Simulation summary

- 4H-silicon carbide, substitutional rhodium on the silicon site (RhSi), 4H polytype, Si(h) site, q = -2, S = 3/2, ~C_3v: hybrid DFT (HSE06) total spin-up minus spin-down population of the C atoms 1.04 electrons, total spin-up minus spin-down population of the Rh atoms 1.47 electrons, total spin-up minus spin-down population of the Si atoms 0.48 electrons